{"formula": "Rh adatom on Ni(100)", "xc": "RPBE", "remark": "the same calculation in r2SCAN+rVV10 missed its lab check on barriers", "hopping diffusion barrier in the easiest direction [eV]": 0.835, "barrier for exchange with a surface atom [eV]": 1.037}
{"formula": "sapphire (aluminum oxide)", "case": "Pt_Al defect, charge -2, spin 1/2, about C1 symmetry, nucleus: O with 3 Al at 1.81 to 1.84 Å and 1 Pt at 2.01 Å, 2.01 Å from the atom with the most spin", "xc": "DD-PBE0 on HSE06 geometries", "remark": "this charge is never the stable one", "isotropic ¹⁷O hyperfine coupling a [MHz]": -7.58, "axial ¹⁷O hyperfine coupling b (A∥ = a + 2b) [MHz]": -7.17, "quadrupole coupling eQVzz/h of ¹⁷O [MHz]": 1.75, "net spin on the atom (in its Voronoi cell) [electrons]": 0.045}
{"formula": "hydroxylated (101) face of α-cristobalite SiO2 with 4.9 OH nm⁻² present as single silanols", "case": "band of the skeletal bend at N bonded to two C and Mo (mixed with the skeletal bend at Mo bonded to three N and O; torsion of CH3 bonded to N; one mode per cell) at the reacting site after the step O-H* + Mo(NMe2)4 → O-Mo(NMe2)3* + HNMe2, cell covering 1.6 square nanometres", "xc": "r2SCAN+rVV10", "remark": "such values missed their lab check in r2SCAN+rVV10; the product may have lower forms; less sure, as it couples to atoms that were held", "harmonic wavenumber [cm-1]": 304, "harmonic wavenumber with D in place of H [cm-1]": 263}
{"formula": "reaction Al(CH3CH(CH2)CH3)(iPr-amd)* → Al(CH3CH(CH2)CH3)* + iPr-amd* on Al/Cu-terminated θ-CuAl2(101)", "case": "iPr-amd: N,N'-diisopropylacetamidinate", "xc": "RPBE//rev-vdW-DF2", "remark": "this method puts whole depositions too far uphill", "reaction energy (each species adsorbed separately) [eV]": 0.20}
{"formula": "Ta5N6", "sg": "#193", "case": "O_i defect, lowest-energy site, O referenced to H2O with H2 as by-product", "xc": "PBEsol on rescaled r2SCAN geometries", "remark": "not checked against measurements; the real crystal is probably full of vacancies, unlike this ideal one", "solution energy (without zero-point energy) [eV]": 3.54, "solution energy (with zero-point energy from r2SCAN) [eV]": 3.35}
{"formula": "a-InZnO (In:Zn = 2:1)", "case": "O atom (bonded to 2 In and 2 Zn; to 3 In and 1 Zn without the defect; 3.22 Å from the defect) at interstitial H (charge -1; as a hydroxyl; nearest metals Zn at 2.5 Å, In at 2.6 Å, In at 2.6 Å, Zn at 2.7 Å and In at 2.9 Å)", "xc": "LAK on r2SCAN geometries", "remark": "such values missed their lab check; a learned potential made the glass; it may ionize in a larger cell; metals trap two of the electrons, and in HSE06 such forms are almost never as stable as charge +1; includes a lasting rearrangement of the glass", "quadrupole coupling C_Q of ¹⁷O [MHz]": 2.29}
{"formula": "anatase TiO2", "sg": "I41/amd", "case": "vanadium (V, which isn't a vacancy) on Ti's site, charge -1, spin 1, about C2v symmetry, nucleus: O with 2 Ti at 1.88 to 1.95 Å and 1 V at 1.97 Å, 1.97 Å from the atom with the most spin, mean of 2 alike", "xc": "r2SCAN on HSE06 geometries", "remark": "in a test radical the isotropic part was over 25% off the all-electron value", "isotropic ¹⁷O hyperfine coupling a [MHz]": 4.14, "axial ¹⁷O hyperfine coupling b (A∥ = a + 2b) [MHz]": -0.25}
{"formula": "a-GaZnO (Ga:Zn = 1:5)", "case": "O atom (bonded to 4 Zn; 3.14 Å from the defect) at an O vacancy (charge 0; the missing O was bonded to 1 Ga and 2 Zn; nearest metals Zn at 1.6 Å, Zn at 1.6 Å, Ga at 2.4 Å, Zn at 2.7 Å and Zn at 2.8 Å)", "xc": "LAK on r2SCAN geometries", "remark": "such values missed their lab check; a learned potential made the glass", "quadrupole coupling C_Q of ¹⁷O [MHz]": -2.36}
{"formula": "H-capped Si0.5Ge0.5(100)-(2×1) surface (one H per dimer atom) to which 6.5 O per nm² have been added", "case": "recoil ejection of SiO from the surface, kick along the outward normal to the group SiO as a whole with ligands that it shared with its neighbours, which has 2 Si-Si, 1 Si-Ge and 1 O-Si bonds to the surface and whose Si lies 3.56 Å below the highest atom, 1.22 nm² cell at 0 K, one trajectory after a recoil of 11.18 eV", "xc": "r2SCAN molecular dynamics", "force pulling the SiO back (at 88.03 fs) [eV/Å]": 0.70, "force pulling the SiO back (at 106.03 fs) [eV/Å]": 0.74, "force pulling the SiO back (at 125.53 fs) [eV/Å]": 0.61, "force pulling the SiO back (at 148.03 fs) [eV/Å]": 0.11, "force pulling the SiO back (at 172.03 fs) [eV/Å]": 0.01}
{"formula": "amorphous oxide with a metal composition of In:Ga:Zn = 3:1:2", "case": "In atom (bonded to 5 O; 3.23 Å from the defect) at an O vacancy holding two H (charge 0; as two H on metals; the missing O was bonded to 1 In and 2 Zn; nearest metals Zn at 2.0 Å, In at 2.0 Å, Zn at 2.3 Å, In at 3.2 Å and Ga at 3.5 Å)", "xc": "r2SCAN", "remark": "not checked against measurements; a learned potential made the glass; with the core hole its sign may differ", "initial-state In 1s binding-energy shift (relative to its element's mean in the defect-free film) [eV]": 0.44, "initial-state In 1s binding-energy shift (relative to the same atom without the defect) [eV]": 0.04}
{"formula": "Pb2ZrTiO6", "sg": "R3m", "case": "Li on Pb's site, on the 3a site with 9 O neighbours at a mean 2.77 Å", "xc": "HSE06", "remark": "this charge state isn't settled", "distance from the Li atom to its nearest neighbour, O (charge +3) [Å]": 1.98, "displacement of the Li atom from the lattice site (charge +3) [Å]": 0.47, "distance from the Li atom to its nearest neighbour, O (charge -1) [Å]": 1.94, "displacement of the Li atom from the lattice site (charge -1) [Å]": 0.70}
{"formula": "surface reaction SiH3Cl* → SiH2Cl* + H* on silicon-terminated TaSi2(10-12) precovered with 7.9 CH3O/nm²", "case": "1.53 nm² of surface per periodic cell", "xc": "harmonic transition-state theory on optB88-vdW//rev-vdW-DF2", "remark": "the same calculation in rev-vdW-DF2 missed its lab check on clean surfaces' barriers; the layer has a lower arrangement that the search missed; the saddle has no imaginary mode on a rigid slab; the surface itself rearranges; the search may have missed a lower arrangement of the layer; may include a further rebuilding of the surface; any barrier to entering the layer is left out; the saddle is mainly another motion than the bond's breaking", "log10 of the reaction probability per collision from the gas (300 °C, if the layer doesn't block it)": -4.1}